Simulation summary

Within r2SCAN+rVV10, the reaction Hf(OtBu)4 → Hf(OtBu)3* + OtBu* (Hf(OtBu)4 = tetrakis(tert-butoxo)hafnium) at a full inhibitor layer of butanethiol (bound by BuSH → C4H9* + S* + ½ H2; 2.7 per nm²) on bare W(110) (1.48 nm² cell) (remark: the inhibitors move aside, over an unknown barrier) is found to have a Bader partial charge on the reacting W atom in the transition-state structure of 0.38 e, a Bader partial charge on the reacting Hf atom in the transition-state structure of 2.59 e and a Bader partial charge on the reacting O atom in the transition-state structure of -1.18 e.